Computed values

We ran PBEsol+D3 on InGa₂AlO₆ [R3̄] and found that its average electron effective mass is 0.27 m₀.
We ran DFT-PBEsol on the (100) MgLa₂Y surface [C2/m] (5.2 Å film) and found that its D(E) averaged from about 0.2 eV below to about 0.2 eV above EF is 1.709 states/eV per atom.
When a Heᵢ⁰ center in ScHfIrCo [F4̄3m] (32-atom cell, from the pure elements) is calculated with optPBE-vdW (remark: doubtful: it includes the strain energy of another functional's geometry), the defect formation enthalpy ΔHf is 3.9 eV.
We ran DFT-PBEsol on the (112̄0) ordered Ga₀.₅Al₀.₅As surface [P3̄m1] (9.4 Å film) (remark: doubtful: the cell's symmetry or starting geometry may have kept it from a lower structure) and found that its surface energy γ is 0.7 J m-2.
When the (110) ordered Cd₀.₇₅Hg₀.₂₅Se surface [Pmc2₁] (11.3 Å film) is calculated with HLE17, the electron affinity χ is 5.4 eV.
We ran vdW-DF2 on the (100) surface of Rh4InSn6 [I-42m] (10.3 Å film) and found that its calculated band gap is 0.0 eV.
When a Se_{Ga}⁰ center in YGaSe₂ [R3̄m] (28-atom cell) is calculated with DFT-PBEsol, the total spin magnetic moment of the cell is 2.958 Bohr magnetons and the maximum site-projected spin moment is 0.817 Bohr magnetons.
We ran DFT-HSE06 on Rb₂Cd₂OSe₂ [C2/m] and found that its calculated Eg^dir is 2.346 eV.